DFT results

a-InGaZnO4 (cooling rate 3 K/ps), O atom (bonded to 3 In; 1.70 Å from the defect) at interstitial H (charge +1; as a hydroxyl; nearest metals Ga at 2.3 Å, In at 2.5 Å, In at 2.8 Å, In at 3.1 Å and Zn at 3.2 Å)
functional: r2SCAN
remark: not checked against measurements; a learned potential made the glass; without the cell's charged background, about 0.2 eV higher per unit of positive charge; with the core hole its sign may differ
initial-state O 1s binding-energy shift (relative to its element's mean in the defect-free film): -0.28 eV
initial-state O 1s binding-energy shift (relative to the same atom without the defect): 0.38 eV